DFT results

Crystal  Space group  Case  Theory  Result
RbKCoO3  Cmcm  -  r2SCAN+U  highest magnetic moment on any atom 2.16 Bohr magnetons; saturation magnetization 0.00 T; magnetic energy difference ΔE = E_other − EFM (lowest-energy other order) -35 meV per magnetic atom
Cs₂HgGeF₆  #225  -  r2SCAN  bulk modulus B 21 GPa
Na2MnScO3F  P63mc  -  r2SCAN+U  energy lowering from the trial's own spin structure to the most stable one found, whether collinear or non-collinear 0.0 meV per magnetic atom; energy lowering due to spin noncollinearity with the structure frozen 0.0 meV per magnetic atom; energy lowering from the most stable collinear to a non-collinear spin structure 0.0 meV per magnetic atom; energy lowering from the most stable planar or collinear to a non-coplanar spin structure 0.0 meV per magnetic atom; stabilisation of the most favourable collinear or non-collinear magnetic structure with respect to FM 139 meV per magnetic atom; magnetisation μ₀M with spins free to rotate 0.00 T
Eu₂Rh₃IrAs₄  #115  -  r2SCAN  mean atomic volume 19.2 Å^3/atom
caesium hydride  #227  -  r2SCAN  magnetic moment per atom 0.00 μB/atom
Th₂B₃S₂  #139  -  r2SCAN  formation energy per atom -1.10 eV per atom
Ca₂TiO₄(010) surface  #14  -  r2SCAN  E_surf 0.91 J m⁻²
ScFe₂Co₃  #191  double counting: fixed, kelvin: 600  PBEsol+DMFT at 600 K with a fixed double counting, paramagnetic  PM-state E_gap (DMFT) 0.0 eV; largest long-lived local moment along one axis in paramagnetic DMFT 1.8 Bohr magnetons; largest equal-time local moment ⟨m_z²⟩^(1/2) from dynamical mean-field theory (DMFT) 2.35 Bohr magnetons
Na₂GeSe₃  #9  -  r2SCAN+rVV10  mean atomic volume 27.6 Å^3/atom
thallium bismuth diselenide  #166  -  optB86b-vdW  mass density 7.97 g/cm^3; decomposition energy ΔEd (compound minus competing phases) -59 meV per atom
Rb₂LiLaBr₆  #225  -  r2SCAN+rVV10  formation energy per atom -2.04 eV per atom
CsCuF4  I4/mcm  -  r2SCAN  mass density 3.83 g/cm^3; cohesive energy 3.49 eV per atom
UOs  #194  -  r2SCAN  mass density 18.43 g/cm^3; decomposition energy ΔEd (compound minus competing phases) 48 meV per atom; cohesive energy 6.95 eV per atom; electronic density of states at the Fermi level N(EF) 1.12 per eV per atom
Gd₂MgGe₂  #127  -  PBE  formation energy per atom -0.78 eV per atom
Ce2MnFe3  R-3m  -  r2SCAN  formation energy per atom 0.05 eV per atom
ThTi2H6  R3  -  r2SCAN  formation energy per atom -0.53 eV per atom